DFT results

amorphous SiOₓ with x = 1.75 (modelled as Si40O70), one triplet O2 molecule
functional: transition-state theory on PBE0-D3(BJ) on r2SCAN+rVV10 geometries
remark: not checked against measurements; the glass is a bond-switching model; the search can miss sites where the gas takes an electron or reacts; may hold only below about 10^5 Pa; uncertain by an order of magnitude or more; a real film may be far more permeable
log10 of the permeability in mol/(m s Pa) (dilute gas, 25 °C, median over 5 cells): -31.5